First-principles data

compound & space group & theory & D_calc [g/cm3] & atomization energy per atom [eV atom⁻¹] \\
\hline
GaCuCs2As2 & No. 72 & r2SCAN+rVV10 & 5.12 & 2.95 \\